DFT results

amorphous SiO2 surface bearing 4.1 OH groups per nm², tricarbonyl(trimethylenemethane)ruthenium adsorbed on a full inhibitor layer of (dimethylamino)dimethyl(3,3,3-trifluoropropyl)silane (bound by SiMe2(C2H4CF3)(NMe2) + H* → SiC5H10F3* + C2H7N; 2.1 per nm²), 1.45 nm² periodic slab, gas held at 10 Pa by transition-state theory on HSE06-D3(BJ)//r2SCAN+rVV10 (remark: not checked against measurements; one patch of a glass that a learned potential made; the slab has a lower form; with estimated vibrations) => log10(equilibrium coverage) of the molecularly adsorbed species at 250 °C, as a fraction of sites and with reactions neglected -9.0
Ru(10-10) (clean surface), reaction Ru(EtCp)2 → C14H17Ru* + H* (by C-H scission; Ru(EtCp)2 = bis(ethylcyclopentadienyl)ruthenium) at a full inhibitor layer of (dimethylamino)trimethylsilane (bound by SiMe3(NMe2) → SiC5H14N* + ½ H2; 2.2 per nm²), 0.92 nm² periodic slab, gas held at 10 Pa by transition-state theory on r2SCAN+rVV10 (remark: not checked against measurements; r2SCAN+rVV10's magnetism here may be an artefact; with estimated vibrations) => log10 of the reverse rate constant in s⁻¹ at 250 °C 6.0, log10 of the reaction probability at 250 °C -0.2
Mo(110) + (2×1)-O(3-fold hollow) at θ = 1/2, HfCl4 adsorbed on a full inhibitor layer of aniline (bound by aniline → C6H6N* + ½ H2; 3.9 per nm²), less one molecule per cell,, 1.82 nm² supercell by optB88-vdW//r2SCAN+rVV10 (remark: not checked against measurements; it binds more strongly between the inhibitors) => molecular adsorption energy, E(surface + molecule) − E(surface) − E(molecule) -0.77 eV
amorphous HfO2 surface bearing 6.7 OH groups per nm², reaction O-[C3H9Si]* + Hf(OiPr)4 → O-Hf(OiPr)3* + [C3H9Si]OiPr (Hf(OiPr)4 = tetraisopropoxohafnium) at a full inhibitor layer of (dimethylamino)trimethylsilane (bound by SiMe3(NMe2) + H* → SiC3H9* + C2H7N; 2.5 per nm²), 1.19 nm² supercell by optB88-vdW//r2SCAN+rVV10 (remark: not checked against measurements; one patch of a glass that a learned potential made) => ΔE_TS (vs. separated reactants) -0.22 eV, E(adsorbed products) − E(separated reactants) -1.15 eV, overall reaction energy, separated reactants to separated products -0.67 eV
W(110) (clean surface), reaction C8H20NSi* + H2O → SiMe2(nBu)(NMe2) + OH* at a full inhibitor layer of butyl(dimethylamino)dimethylsilane (bound by SiMe2(nBu)(NMe2) → SiC8H20N* + ½ H2; 2.0 per nm²), 1.48 nm² supercell by optB88-vdW//r2SCAN+rVV10 (remark: r2SCAN+rVV10 missed its lab check on layers' densities and losses; a higher saddle may lie on the way) => energy barrier with respect to the adsorbed state 0.78 eV, ΔE_TS (vs. separated reactants) 0.57 eV
Cu(111) (clean surface), MoO2Cl2 adsorbed on a full inhibitor layer of acetic acid (bound by AcOH → C2H3O2* + ½ H2; 6.7 per nm²), less one molecule per cell,, 1.48 nm² supercell by optB88-vdW//r2SCAN+rVV10 (remark: not checked against measurements; a small barrier may precede the bound state; the inhibitors move aside, over an unknown barrier) => molecular adsorption energy, E(surface + molecule) − E(surface) − E(molecule) -1.18 eV
TiN(100) (clean surface), dicobalt hexacarbonyl tert-butylacetylene adsorbed on a full inhibitor layer of aniline (bound by aniline → C6H6N* + ½ H2; 4.5 per nm²), 1.78 nm² supercell by transition-state theory on r2SCAN+rVV10 (remark: not checked against measurements; with estimated vibrations) => base-10 logarithm of the rate constant for desorption of the intact molecule in s⁻¹ at 150 °C 12.8
Ru(0001) surface covered by disordered RuO2 with 3.8 OH/nm² (Ru native-oxide model), reaction RuCpEt(CO)2 → RuC7H5O2* + C2H5* (RuCpEt(CO)2 = dicarbonyl(cyclopentadienyl)(ethyl)ruthenium), 1.57 nm² supercell by r2SCAN+rVV10 (remark: one patch of a glass that a learned potential made) => C–O separation at the saddle point for the bond that forms 2.05 Å, d_TS(Ru–C) of the bond cleaved in the reaction 2.56 Å, lower bound on the magnitude of the imaginary vibrational frequency at the transition state 490 cm-1
amorphous Si3N4 with 4.3 F and 4.3 NH per nm², bis(ethylcyclopentadienyl)ruthenium adsorbed, 1.16 nm² cell by optB88-vdW//r2SCAN+rVV10 (remark: not checked against measurements; crowded by its periodic images; one patch of a glass that a learned potential made; the slab has a lower form) => molecular adsorption energy, E(surface + molecule) − E(surface) − E(molecule) -1.07 eV